SrFeIrSe<sub>6</sub> in P312 | OFR2 | density of states within about 0.2 eV of the Fermi energy 0.451 states/eV per atom | spin polarization around the Fermi energy 34.15 % | largest atomic spin magnetic moment 1.621 μB
HfCuIn in P6<sub>3</sub>mc | r2SCAN+SOC | density of states within about 0.2 eV of the Fermi energy 0.226 states/eV per atom